Calculated properties

crystal & space group & case & theory & remark & result \\
\hline
zinc-blende boron nitride & - & antimony at an interstitial site, in the lowest form on its migration path & HSE06 & a rival form or path lies close; not checked against measurements & relaxation volume of the defect with charge -1, electron chemical potential at the VBM 28.9 Å³; relaxation volume for q = -1, E$_{F}$ at the CBM 28.4 Å³ \\
the reaction Ir(CH2CHCH2)(CH2CHCH)* → Ir(CH2CHCH2)* + CH2CHCH* on Ir(100) & - & - & RPBE//rev-vdW-DF2 & this method puts whole depositions too far uphill & reaction energy for separately adsorbed reactants and products 0.05 eV \\
reaction Ru(chd)(CO)3* → Ru(chd)(CO)2* + CO* on Ru(10-11) & - & chd: 1,3-cyclohexadiene & harmonic transition-state theory on RPBE//rev-vdW-DF2 & no saddle, as the path falls straight to the products & log10(k$_{f}$/s⁻¹) at 200 °C 12.8; log10(k$_{f}$/s⁻¹) at 300 °C 12.8; log10(k$_{f}$/s⁻¹) at 400 °C 12.8; 300 °C reverse rate constant per site at unit coverages, log10(k/s⁻¹) 5.6; log10 of the reaction probability per incident gas molecule at 300 °C 0.0 \\
pre-reaction complex of the gas-phase ligand exchange W(CH$_{3}$)$_{3}$F$_{3}$ + Al(CH$_{3}$)$_{3}$ → W(CH$_{3}$)$_{4}$F$_{2}$ + Al(CH$_{3}$)$_{2}$F & - & singlet & ωB97M-V//ωB97X-D3(BJ) & not checked against measurements & enthalpy change from the free reactants at 298 K -56.9 kJ mol⁻¹ \\
H$_{2}$O$_{2}$ adsorbed on an α-cristobalite SiO$_{2}$(101) slab carrying 4.9 F per nm² & - & coverage 0.61 per nm², intact & RPBE-D3//r²SCAN+rVV10 & not checked against measurements & adsorption energy (negative if bound) -0.26 eV \\
alpha-gallium nitride & - & substitutional manganese impurity at the gallium site next to a substitutional calcium impurity at the gallium site, charge 0, spin 3/2, about Cs symmetry, nucleus: Ga with 4 N at 1.92 to 1.97 Å, 3.23 Å from the atom with the most spin, mean of 2 alike & PBEsol on HSE06 geometries & the isotropic part lacks core polarization & A$_{iso}$(⁶⁹Ga) 35.3 MHz; ⁶⁹Ga anisotropic hyperfine parameter b (A∥ = a + 2b) 2.61 MHz \\
amorphous InZnO_x (In/Zn = 1/3) & - & Zn atom (neighbours O at 1.95, 1.98, 1.99 and 2.07 Å; nearest metal Zn at 2.81 Å; 2.43 Å from the defect) at interstitial H (charge +1; as a hydroxyl; nearest metals Zn at 2.4 Å, Zn at 2.4 Å, Zn at 2.6 Å, In at 2.6 Å and In at 2.9 Å) & HSE06 ΔSCF on r²SCAN geometries & not checked against measurements; a learned potential made the glass; without the cell's charged background, about 0.2 eV higher per unit of positive charge & ΔBE(Zn 2p) relative to the Zn mean in the defect-free film 0.04 eV \\
a single Hf adatom at a B step (with a triangular microfacet) of Cu(111) & - & - & transition-state theory on RPBE with r²SCAN+rVV10's prefactor & the same calculation in r2SCAN+rVV10 missed its lab check on barriers; the adatom is metastable, as it's lower once it enters or rearranges the surface & hop-over (roll-over) step-descent rate per path at 25 °C 5.3e-06 s⁻¹; hop-over (roll-over) step-descent rate per path at 100 °C 0.016 s⁻¹; hop-over (roll-over) step-descent rate per path at 250 °C 150 s⁻¹; hop-over (roll-over) step-descent rate per path at 400 °C 24000 s⁻¹ \\
gas-phase reaction Pt(acac)2 + BCl$_{3}$ → Pt(acac)Cl + BCl$_{2}$OC(CH$_{3}$)(CHC(CH$_{3}$)(O)) & - & acac: acetylacetonate & transition-state theory with Eckart tunneling on ωB97M-V//ωB97X-D3(BJ) & not checked against measurements; the pair may be trapped as a complex & log₁₀ reaction probability per collision (100 °C, high-pressure limit) -8.5; log₁₀ reaction probability per collision (200 °C, high-pressure limit) -7.9; log₁₀ reaction probability per collision (300 °C, high-pressure limit) -7.5; log₁₀ reaction probability per collision (400 °C, high-pressure limit) -7.2 \\
bare α-Al$_{2}$O$_{3}$(0001) slab & - & gain peak (mostly the antisymmetric C-H stretch of CH3 bonded to Si) in the infrared difference spectrum (after less before, reacting groups only, field normal to the surface, 20 cm-1 line width) of the step SiMe3Cl → SiMe3* + Cl*, 1.4 nm² cell & r²SCAN+rVV10 & such values missed their lab check in r2SCAN+rVV10; other bonds also changed, which the equation doesn't show; the product may have lower forms & harmonic frequency 3074 cm^-1 \\
S_O near the a-HfO$_{2}$/monolayer WS$_{2}$ interface & - & 3.0 Å into the amorphous HfO2 from interface 1, at a site bonded to 3 Hf & HSE06+D3(BJ) & one site in one model & total spin magnetization in charge state 0 0.00 μ_B; length of the shortest bond formed by the S atom, with Hf, charge state 0 2.406 Å; intrinsic atomic orbital (IAO) partial charge of S in charge state 0 -0.44 e \\
m-WO$_{3}$(001), clean surface & - & etch step Cl2(g) → Cl (on 1 O) + Cl (on 1 W) (Cl2 breaking its Cl-Cl bond), 1.08 nm² cell & r²SCAN+rVV10 & not checked against measurements & E$_{ads}$ of the reactant prior to reaction (more negative = stronger binding) -0.52 eV; energy of reaction, separated reactants to product 0.34 eV \\
amorphous GaZnO_x (Ga/Zn = 1/2) & - & Ga atom (bonded to 4 O; 3.97 Å from the defect) at an O vacancy holding one H (charge -1; as H on metal; the missing O was bonded to 4 Zn; nearest metals Zn at 1.8 Å, Zn at 1.8 Å, Zn at 2.0 Å, Zn at 2.2 Å and Ga at 3.1 Å) & r2SCAN & not checked against measurements; a learned potential made the glass; it may ionize in a larger cell; metals trap two of the electrons, and in HSE06 such forms are almost never as stable as charge +1; without the cell's charged background, about 0.2 eV higher per unit of positive charge; with the core hole its sign may differ & Ga 1s XPS binding energy shift (initial-state approximation) referenced to the mean of all Ga sites in the defect-free film -0.52 eV; initial-state contribution to the Ga 1s binding energy shift, referenced to the same atom with no defect present -0.10 eV \\
NbAl3 & I4/mmm & D022 structure, in shear on (110) along [1-10], other stresses relaxed & r2SCAN & past the first instability in r2SCAN & minimum eigenvalue of the acoustic tensor at 19.2% shear strain 17.3 GPa \\
zinc-blende gallium phosphide & F$\bar{4}$3m & substitutional oxygen impurity at the phosphorus site next to a substitutional cadmium impurity at the gallium site, charge -1, spin 1/2, about C3v symmetry, nucleus: Ga with 4 P at 2.36 to 2.38 Å, 4.0 Å from the atom with the most spin, mean of 6 alike & HSE06 & this charge is never the stable one; probably depends on the cell's size & spin-up minus spin-down electron count in the atom's Voronoi cell 0.016 electrons; s contribution to the site's PAW-sphere spin magnetisation 0.007 electrons; l = 1 component of the spin population in the atom's PAW sphere 0.006 electrons; d contribution to the site's PAW-sphere spin magnetisation 0.002 electrons \\
rutile titanium dioxide & - & substitutional nickel impurity at the titanium site, net spin 0 μB at charge 0 and 1 μB at charge -1 & HISS & the same atoms are lower as another defect; the spin is unsure; depends on the cell's size; the host itself traps this carrier about as well; this method missed its lab check & acceptor ionization energy (0/−1) 0.59 eV; (0/−1) CTL below the CBM 3.56 eV \\
atomic N adsorbed on Rh(111) precovered with 1.9 (Cp) per nm² & - & 1.57 nm² cell & rev-vdW-DF2 & - & d(N_ads–Rh_surf), shortest 1.90 Å \\
germanium dangling bond back-bonded to three germanium atoms near the interface of GeO$_{2}$ with Ge(001) & - & 1.5 Å into the Ge from interface 2, total charge 0, reaction: Ge-H + HF → Ge-F + H2 & r²SCAN+rVV10 & one path at one site in one model; not checked against measurements & activation energy of the reverse reaction 1.62 eV \\
pristine ($\bar{1}$11) facet of m-HfO$_{2}$ & - & Cl atom (bonded to Si; one of 3 alike) of intact adsorbed Si2Cl6, coverage 0.76 per nm² & r²SCAN ΔSCF on r²SCAN+rVV10 geometries & its lab check passed, but had no case like this; at best metastable, as a reacted form is lower & Cl 2p3/2 binding energy (referenced to the vacuum level of the adsorbate-free surface, calibrated to one measured line) 204.77 eV \\
bare Al(111) & - & C atom (bonded to 3 H and Si; one of 2 alike) of intact adsorbed SiMe2(NMe2)2, coverage 0.91 per nm² & PBEsol ΔSCF on r²SCAN+rVV10 geometries & not checked against measurements; the hole is probably overscreened in this small cell & E$_{B}$(C 1s) + Φ(adsorbate-free surface) − E$_{B}$(C 1s, C bonded to 3 H and Si in SiMe2(NMe2)2 gas) -0.51 eV \\
amorphous In-Ga oxide (In:Ga = 3:1) & - & O atom (neighbours Ga at 1.92 Å (which has 4 O), Ga at 2.00 Å (5 O), In at 2.32 Å (6 O), In at 2.34 Å (6 O); 2.5 Å from the defect) at an O vacancy (charge +2; the missing O was bonded to 3 In and 1 Ga; nearest metals In at 2.0 Å, In at 2.0 Å, Ga at 2.2 Å, In at 2.6 Å and Ga at 3.7 Å) & r²SCAN with half a core hole & such values missed their lab check; a learned potential made the glass & chemical shift of the O K absorption edge onset vs. the same atom with the defect absent -0.02 eV; ΔE$_{centroid}$ (O K-edge XAS, relative to the same atom without the defect) 0.02 eV \\
amorphous In-Ga-Zn-O (In:Ga:Zn = 1:4:1) & - & Ga atom (bonded to 5 O; 3.46 Å from the defect) at an O vacancy (charge 0; the missing O was bonded to 3 Ga; nearest metals Ga at 1.5 Å, Ga at 1.6 Å, Ga at 2.6 Å, Ga at 3.5 Å and Zn at 3.5 Å) & r2SCAN & not checked against measurements; a learned potential made the glass; with the core hole its sign may differ & Ga 1s XPS binding energy shift (initial-state approximation) referenced to the mean of all Ga sites in the defect-free film -0.28 eV; initial-state contribution to the Ga 1s binding energy shift, referenced to the same atom with no defect present 0.16 eV \\
the reaction Ru(EtCp)2* → Ru(EtCp)* + (EtCp)* on Al-terminated RuAl(100) precovered with 4.3 C2H5 per nm² & - & 1.61 nm² cell & harmonic transition-state theory on RPBE//rev-vdW-DF2 & the saddle has no imaginary mode on a rigid slab; DFT didn't follow the whole path; may be too fast, as any rise to the separated fragments isn't counted; the reactant is unbound in this method, so this means little & log10(k$_{f}$/s⁻¹) at 200 °C -18.4; log10(k$_{f}$/s⁻¹) at 300 °C -13.0; log10(k$_{f}$/s⁻¹) at 400 °C -9.1 \\
bare AlN(10-10) & - & Cl atom (bonded to Si, and to Al of the surface; one of 2 alike) of intact adsorbed Si2Cl6, coverage 1.08 per nm² & HSE06 ΔSCF on r²SCAN+rVV10 geometries & not checked against measurements; at best metastable, as a reacted form is lower & Cl 2p3/2 XPS chemical shift referenced to the Cl atom bonded to Si in the free Si$_{2}$Cl$_{6}$ molecule -0.21 eV \\